{"formula": "La2ZnIn8", "sg": "P4/mmm", "xc": "r2SCAN", "absorption cross section per unit volume of a small sphere in water from 400 to 700 nm [μm²/μm³]": 15, "absorption cross section per unit volume of a small sphere in water from 700 to 1350 nm [μm²/μm³]": 3.1}
{"formula": "Y3Ni2Si2", "sg": "Immm, No. 71", "xc": "r2SCAN", "absorption cross section per unit volume of a small sphere in water from 400 to 700 nm [μm²/μm³]": 24, "absorption cross section per unit volume of a small sphere in water from 700 to 1350 nm [μm²/μm³]": 5.6}
{"formula": "Nb3N", "sg": "Pnma", "xc": "r2SCAN", "absorption cross section per unit volume of a small sphere in water from 400 to 700 nm [μm²/μm³]": 11, "absorption cross section per unit volume of a small sphere in water from 700 to 1350 nm [μm²/μm³]": 3.4}
{"formula": "LaMgRh2", "sg": "P4/mmm, No. 123", "xc": "r2SCAN", "absorption cross section per unit volume of a small sphere in water from 400 to 700 nm [μm²/μm³]": 14, "absorption cross section per unit volume of a small sphere in water from 700 to 1350 nm [μm²/μm³]": 4.8}
{"formula": "SrCa4Rh", "sg": "Immm, No. 71", "xc": "r2SCAN", "absorption cross section per unit volume of a small sphere in water from 400 to 700 nm [μm²/μm³]": 52, "absorption cross section per unit volume of a small sphere in water from 700 to 1350 nm [μm²/μm³]": 8.2}
{"formula": "YRhGa3", "sg": "Pm-3m, No. 221", "xc": "r2SCAN", "absorption cross section per unit volume of a small sphere in water from 400 to 700 nm [μm²/μm³]": 13, "absorption cross section per unit volume of a small sphere in water from 700 to 1350 nm [μm²/μm³]": 5.7}
{"formula": "Ag3Zn12Al", "sg": "P4/mmm", "xc": "r2SCAN", "absorption cross section per unit volume of a small sphere in water from 400 to 700 nm [μm²/μm³]": 8.5, "absorption cross section per unit volume of a small sphere in water from 700 to 1350 nm [μm²/μm³]": 1.0}
{"formula": "Mg2PdAu4Zn", "sg": "P4/mmm, No. 123", "xc": "r2SCAN", "absorption cross section per unit volume of a small sphere in water from 400 to 700 nm [μm²/μm³]": 20, "absorption cross section per unit volume of a small sphere in water from 700 to 1350 nm [μm²/μm³]": 2.5}
{"formula": "HfCl3", "sg": "P6_3/mcm, No. 193", "xc": "r2SCAN+rVV10", "absorption cross section per unit volume of a small sphere in water from 400 to 700 nm [μm²/μm³]": 18, "absorption cross section per unit volume of a small sphere in water from 700 to 1350 nm [μm²/μm³]": 3.6}
{"formula": "MgHf2Ag", "sg": "P4mm", "xc": "r2SCAN", "absorption cross section per unit volume of a small sphere in water from 400 to 700 nm [μm²/μm³]": 14, "absorption cross section per unit volume of a small sphere in water from 700 to 1350 nm [μm²/μm³]": 4.1}
{"formula": "La2Ir7", "sg": "R-3m", "xc": "r2SCAN", "absorption cross section per unit volume of a small sphere in water from 400 to 700 nm [μm²/μm³]": 12, "absorption cross section per unit volume of a small sphere in water from 700 to 1350 nm [μm²/μm³]": 3.4}
{"formula": "PdCuAuAl", "sg": "F-43m", "xc": "r2SCAN", "absorption cross section per unit volume of a small sphere in water from 400 to 700 nm [μm²/μm³]": 39, "absorption cross section per unit volume of a small sphere in water from 700 to 1350 nm [μm²/μm³]": 0.80}
{"formula": "Y6SbP2Te3", "sg": "C2/m, No. 12", "xc": "r2SCAN+rVV10", "absorption cross section per unit volume of a small sphere in water from 400 to 700 nm [μm²/μm³]": 11, "absorption cross section per unit volume of a small sphere in water from 700 to 1350 nm [μm²/μm³]": 13}
{"formula": "Sr3Pt7Cu2", "sg": "R-3m", "xc": "r2SCAN", "absorption cross section per unit volume of a small sphere in water from 400 to 700 nm [μm²/μm³]": 18, "absorption cross section per unit volume of a small sphere in water from 700 to 1350 nm [μm²/μm³]": 3.7}
{"formula": "ZrS", "sg": "P4/nmm, No. 129", "xc": "r2SCAN", "absorption cross section per unit volume of a small sphere in water from 400 to 700 nm [μm²/μm³]": 26, "absorption cross section per unit volume of a small sphere in water from 700 to 1350 nm [μm²/μm³]": 4.5}
{"formula": "ZrNi15Si4", "sg": "P4/mmm, No. 123", "xc": "r2SCAN", "absorption cross section per unit volume of a small sphere in water from 400 to 700 nm [μm²/μm³]": 15, "absorption cross section per unit volume of a small sphere in water from 700 to 1350 nm [μm²/μm³]": 2.6}
{"formula": "Ca2Pd2Zn15", "sg": "R-3m, No. 166", "xc": "r2SCAN", "absorption cross section per unit volume of a small sphere in water from 400 to 700 nm [μm²/μm³]": 16, "absorption cross section per unit volume of a small sphere in water from 700 to 1350 nm [μm²/μm³]": 2.5}
{"formula": "Ba2PdCu3Ge4", "sg": "P-4m2", "xc": "r2SCAN", "absorption cross section per unit volume of a small sphere in water from 400 to 700 nm [μm²/μm³]": 26, "absorption cross section per unit volume of a small sphere in water from 700 to 1350 nm [μm²/μm³]": 5.7}
{"formula": "CoGa3", "sg": "Pnma", "xc": "r2SCAN", "absorption cross section per unit volume of a small sphere in water from 400 to 700 nm [μm²/μm³]": 8.3, "absorption cross section per unit volume of a small sphere in water from 700 to 1350 nm [μm²/μm³]": 5.3}
{"formula": "Zr6FeGe2", "sg": "P-62m, No. 189", "xc": "r2SCAN", "absorption cross section per unit volume of a small sphere in water from 400 to 700 nm [μm²/μm³]": 15, "absorption cross section per unit volume of a small sphere in water from 700 to 1350 nm [μm²/μm³]": 5.2}
{"formula": "LaSc4Ag5", "sg": "P4/mmm", "xc": "r2SCAN", "absorption cross section per unit volume of a small sphere in water from 400 to 700 nm [μm²/μm³]": 27, "absorption cross section per unit volume of a small sphere in water from 700 to 1350 nm [μm²/μm³]": 8.3}
{"formula": "Rh2AuSi", "sg": "P4/mmm, No. 123", "xc": "r2SCAN", "absorption cross section per unit volume of a small sphere in water from 400 to 700 nm [μm²/μm³]": 16, "absorption cross section per unit volume of a small sphere in water from 700 to 1350 nm [μm²/μm³]": 5.4}
{"formula": "Rh3Pd", "sg": "P4/mmm, No. 123", "xc": "r2SCAN", "absorption cross section per unit volume of a small sphere in water from 400 to 700 nm [μm²/μm³]": 7.0, "absorption cross section per unit volume of a small sphere in water from 700 to 1350 nm [μm²/μm³]": 1.4}
{"formula": "CaNi3Sn2", "sg": "P6_3/mmc, No. 194", "xc": "r2SCAN", "absorption cross section per unit volume of a small sphere in water from 400 to 700 nm [μm²/μm³]": 25, "absorption cross section per unit volume of a small sphere in water from 700 to 1350 nm [μm²/μm³]": 6.8}
{"formula": "BaIrAgIn2", "sg": "P4/mmm, No. 123", "xc": "r2SCAN", "absorption cross section per unit volume of a small sphere in water from 400 to 700 nm [μm²/μm³]": 11, "absorption cross section per unit volume of a small sphere in water from 700 to 1350 nm [μm²/μm³]": 3.7}
{"formula": "Ba4PdCu3", "sg": "Pmm2, No. 25", "xc": "r2SCAN", "absorption cross section per unit volume of a small sphere in water from 400 to 700 nm [μm²/μm³]": 27, "absorption cross section per unit volume of a small sphere in water from 700 to 1350 nm [μm²/μm³]": 8.3}
{"formula": "La2Pt5Ga3", "sg": "Ibam", "xc": "r2SCAN", "absorption cross section per unit volume of a small sphere in water from 400 to 700 nm [μm²/μm³]": 19, "absorption cross section per unit volume of a small sphere in water from 700 to 1350 nm [μm²/μm³]": 5.4}
{"formula": "ScZrRuAl", "sg": "P4mm", "xc": "r2SCAN", "absorption cross section per unit volume of a small sphere in water from 400 to 700 nm [μm²/μm³]": 10, "absorption cross section per unit volume of a small sphere in water from 700 to 1350 nm [μm²/μm³]": 3.1}
{"formula": "HfZr2Ni9", "sg": "P4/mmm, No. 123", "xc": "r2SCAN", "absorption cross section per unit volume of a small sphere in water from 400 to 700 nm [μm²/μm³]": 7.7, "absorption cross section per unit volume of a small sphere in water from 700 to 1350 nm [μm²/μm³]": 1.5}
{"formula": "Ti3RhIr2", "sg": "P4/mmm, No. 123", "xc": "r2SCAN", "absorption cross section per unit volume of a small sphere in water from 400 to 700 nm [μm²/μm³]": 9.0, "absorption cross section per unit volume of a small sphere in water from 700 to 1350 nm [μm²/μm³]": 5.1}
{"formula": "MgHfAs2", "sg": "R-3m, No. 166", "xc": "r2SCAN", "absorption cross section per unit volume of a small sphere in water from 400 to 700 nm [μm²/μm³]": 15, "absorption cross section per unit volume of a small sphere in water from 700 to 1350 nm [μm²/μm³]": 1.8}
{"formula": "TaNb2Ga", "sg": "P4/mmm, No. 123", "xc": "r2SCAN", "absorption cross section per unit volume of a small sphere in water from 400 to 700 nm [μm²/μm³]": 11, "absorption cross section per unit volume of a small sphere in water from 700 to 1350 nm [μm²/μm³]": 3.2}